Simulation summary

H interstitial in amorphous In-Ga-Zn-O (In:Ga:Zn = 1:4:1), structure 1, 174 atoms per cell, E_F = E_C, μ = ½E(H2) by DD-PBE0 (remark: a learned potential made the glass; the activation energy is too high, to judge by measurements) => formation energy of the most stable site plus percolation barrier for migration, charge +1 1.20 eV
V_O in a-In-Ga-Zn-O (In:Ga:Zn = 1:2:1), structure 8, 171 atoms per cell, E_F = E_C, μ = ½E(O2) by DD-PBE0 (remark: a learned potential made the glass; not checked against measurements; corrected for the glass's own relaxation) => formation energy of the most stable site plus percolation barrier for migration, charge +2 4.98 eV
H interstitial in amorphous In-Ga-Zn-O (In:Ga:Zn = 3:2:1), structure 2, 174 atoms per cell, E_F = E_C, μ = ½E(H2) by HSE06 hybrid DFT (remark: a learned potential made the glass; the activation energy is too high, to judge by measurements) => formation energy of the most stable site plus percolation barrier for migration, charge +1 -0.05 eV
H interstitial in amorphous In-Ga-Zn-O (In:Ga:Zn = 2:2:1), structure 4, 168 atoms per cell, E_F = E_C, μ = ½E(H2) by HSE06 hybrid DFT (remark: a learned potential made the glass; the activation energy is too high, to judge by measurements) => formation energy of the most stable site plus percolation barrier for migration, charge +1 0.42 eV
interstitial H in amorphous Ga-Zn oxide (Ga:Zn = 2:1), 168-atom sample no. 5, Fermi level at the conduction band minimum, against ½H2 by DD-PBE0 (remark: a learned potential made the glass; the activation energy is too high, to judge by measurements) => formation energy of the most stable site plus percolation barrier for migration, charge +1 1.56 eV
H interstitial in amorphous In-Ga-Zn-O (In:Ga:Zn = 5:1:3), structure 6, 168 atoms per cell, E_F = E_C, μ = ½E(H2) by HSE06 (relaxed in HSE06) (remark: a learned potential made the glass; the activation energy is too high, to judge by measurements) => formation energy of the most stable site plus percolation barrier for migration, charge +1 0.05 eV
interstitial hydrogen in amorphous gallium zinc oxide (Ga:Zn = 1:5), structure 1, 150 atoms per cell, E_F = E_C, μ = ½E(H2) by DD-PBE0 (remark: a learned potential made the glass; the activation energy is too high, to judge by measurements) => formation energy of the most stable site plus percolation barrier for migration, charge +1 1.02 eV
H interstitial in amorphous In-Ga-Zn-O (In:Ga:Zn = 1:1:2), structure 3, 162 atoms per cell, E_F = E_C, μ = ½E(H2) by HISS (remark: a learned potential made the glass; the activation energy is too high, to judge by measurements; the highest saddle's energy is only estimated) => formation energy of the most stable site plus percolation barrier for migration, charge +1 0.61 eV
vacant O site in amorphous InGaZnO4 (3 K/ps quench), structure 8, 168 atoms per cell, E_F = E_C, μ = ½E(O2) by HISS (remark: a learned potential made the glass; not checked against measurements; corrected for the glass's own relaxation) => formation energy of the most stable site plus percolation barrier for migration, charge +2 4.87 eV
interstitial hydrogen in amorphous gallium zinc oxide (Ga:Zn = 5:1), structure 8, 174 atoms per cell, E_F = E_C, μ = ½E(H2) by HSE06 hybrid DFT (remark: a learned potential made the glass; the activation energy is too high, to judge by measurements) => formation energy of the most stable site plus percolation barrier for migration, charge +1 1.23 eV
H interstitial in amorphous In-Ga-Zn-O (In:Ga:Zn = 1:3:6), structure 4, 154 atoms per cell, E_F = E_C, μ = ½E(H2) by HSE06 (relaxed in HSE06) (remark: a learned potential made the glass; the activation energy is too high, to judge by measurements) => formation energy of the most stable site plus percolation barrier for migration, charge +1 0.47 eV
interstitial hydrogen in amorphous indium gallium oxide (In:Ga = 2:1), structure 5, 180 atoms per cell, E_F = E_C, μ = ½E(H2) by DD-PBE0 (remark: a learned potential made the glass; the activation energy is too high, to judge by measurements) => formation energy of the most stable site plus percolation barrier for migration, charge +1 0.33 eV
vacant O site in amorphous Ga2O3, structure 8, 180 atoms per cell, E_F = E_C, μ = ½E(O2) by HSE06 (relaxed in HSE06) (remark: a learned potential made the glass; not checked against measurements) => formation energy of the most stable site plus percolation barrier for migration, charge +2 5.64 eV
interstitial hydrogen in amorphous indium gallium oxide (In:Ga = 1:2), structure 2, 180 atoms per cell, E_F = E_C, μ = ½E(H2) by HSE06 (relaxed in HSE06) (remark: a learned potential made the glass; the activation energy is too high, to judge by measurements) => formation energy of the most stable site plus percolation barrier for migration, charge +1 0.61 eV
V_O in a-In-Ga-Zn-O (In:Ga:Zn = 2:1:3), structure 1, 162 atoms per cell, E_F = E_C, μ = ½E(O2) by DD-PBE0 (remark: a learned potential made the glass; not checked against measurements; corrected for the glass's own relaxation) => formation energy of the most stable site plus percolation barrier for migration, charge +2 3.40 eV
interstitial H in amorphous In-Ga-Zn oxide (In:Ga:Zn = 10:1:1), 177-atom sample no. 4, Fermi level at the conduction band minimum, against ½H2 by DD-PBE0 (remark: a learned potential made the glass; the activation energy is too high, to judge by measurements) => formation energy of the most stable site plus percolation barrier for migration, charge +1 0.17 eV